First-principles data

crystal	space group	case	theory	remark	result
amorphous In-Ga-Zn oxide (In:Ga:Zn = 4:2:3)	-	mean spectrum of 8 random O atoms, defect-free, quenched sample 2, 1 eV broadening, energy scale calibrated to ZnO's measured peak	LAK with a full core hole on r2SCAN geometries	such values missed their lab check; a learned potential made the glass	rising-edge energy at 0.25 Mb in the O K-edge absorption spectrum 531.57 eV; O K-edge XAS centroid (528–548 eV) 538.41 eV; O K-edge NEXAFS peak energy (sole peak) 533.7 eV
gaseous Hf(NHMe)4	-	name: tetrakis(methylamido)hafnium	ωB97X-D3(BJ)	-	smallest hafnium–nitrogen internuclear separation (central atom to ligand) 2.042 Å; maximum centre-to-ligand Hf–N distance 2.053 Å; θ_min(N–Hf–N) 107 °; largest nitrogen–hafnium–nitrogen bond angle 112 °
dissociative electron attachment to gas-phase PtF₄ yielding PtF₃⁻ + F	-	-	PBE0-D3(BJ)//ωB97X-D3(BJ)	not checked against measurements	Eth (thermochemical, 0 K) -0.61 eV
diamond cubic elemental silicon	Fd3̄m	substitutional antimony dopant paired with the nitrogen interstitial, charge +1, spin 1/2, about Cs symmetry, nucleus: Si with 4 Si at 2.34 to 2.36 Å, 5.7 Å from the atom with the most spin, mean of 2 alike	r2SCAN on HSE06 geometries	sensitive to the k-mesh	atomic spin population (Voronoi partitioning) 0.012 electrons